DFT results

4H-SiC [P63mc], B at the C position adjacent to As at the Si position, lowest formation energy configuration for each q; r2SCAN (remark: not checked against measurements); relaxation volume (charge 0) 6.9 Å³; slope of the formation energy with tensile biaxial strain in the (001) plane (charge 0) -175 meV/%; slope of the formation energy with tensile strain under uniaxial stress along [100] (charge 0, minimum over orientations) -74 meV/%; slope of the formation energy with tensile strain under uniaxial stress along [100] (charge 0, maximum over orientations) -68 meV/%
sapphire (Al2O3), Hf at the Al position adjacent to Hf at the Al position, lowest formation energy configuration for each q; r2SCAN (remark: not checked against measurements); relaxation volume (charge +1, Fermi level at the valence band top) 21.1 Å³; relaxation volume (charge +1, Fermi level at the conduction band bottom) 29.1 Å³
cubic Y2O3 [Ia-3], Ge at the Y position adjacent to Ca at the Y position, lowest formation energy configuration for each q; HSE06 (remark: not checked against measurements); relaxation volume (charge +1, Fermi level at the valence band top) -5.6 Å³; relaxation volume (charge +1, Fermi level at the conduction band bottom) -1.0 Å³
monoclinic HfO2 [P21/c], La on Hf's site next to a vacancy of O, in its lowest form at each charge; r2SCAN (remark: not checked against measurements); relaxation volume (charge 0) 7.8 Å³